Simulation summary

crystal  symmetry  method  result  measured
halite (NaCl)  -  DFT-r2SCAN  theoretical density 2.218 g/cm^3; mean nearest-neighbour (NN) spacing 2.797 angstrom; lattice parameter along the a axis 5.594 angstrom; average distance from the Na site to its 6 nearest neighbors 2.797 angstrom  density = 2.165 g/cm³ (printed as relative density), a = 5.64 Å (fcc, 298 K)
Ni2GeSi  Pmn21  DFT-PBEsol  theoretical density 7.243 g/cm^3; mean nearest-neighbour (NN) spacing 2.296 angstrom; lattice parameter along the a axis 3.378 angstrom; cell length b 5.252 angstrom; c 5.636 angstrom; average distance from the Ni site to its 10 nearest neighbors 2.508 angstrom  -
rhombohedral Li2Br3  R-3c  DFT-PBEsol  theoretical density 3.792 g/cm^3; mean nearest-neighbour (NN) spacing 2.581 angstrom; lattice parameter along the a axis 6.826 angstrom; c 16.51 angstrom; average distance from the Li site to its 6 nearest neighbors 2.655 angstrom  -
monoclinic AlLuTa2O8  P2  DFT-PBE  theoretical density 8.309 g/cm^3; mean nearest-neighbour (NN) spacing 1.949 angstrom; lattice parameter along the a axis 4.766 angstrom; cell length b 5.693 angstrom; c 5.096 angstrom; interaxial angle β in the conventional cell 90.88 degrees  -